Computed values

ordered Hf0.5Zr0.25Ti0.25S2 (space group P-42m), 5 GPa; mBJ (remark: doubtful); mh* (harmonic average over directions): 0.661 m0
Mg2ZnO3 (space group P-3m1), uniaxially strained by +0.8% along [1-100]; r²SCAN; mh* (harmonic average over directions): 1.181 m0; strain energy per atom: 0.490 meV atom⁻¹; stress along the uniaxial loading direction (positive for tension): 2.217 GPa
Sr2CaHf2O7 (space group I4mm); PBE; mh* (harmonic average over directions): 1.387 m0
ZrSi5N8 (space group R-3m); PBEsol; mh* (harmonic average over directions): 0.630 m0; modulus of rigidity (Hill average): 182.5 GPa; Young's modulus (Voigt–Reuss–Hill average): 443.8 GPa; elastic modulus C11: 540.5 GPa; elastic modulus C12: 140.5 GPa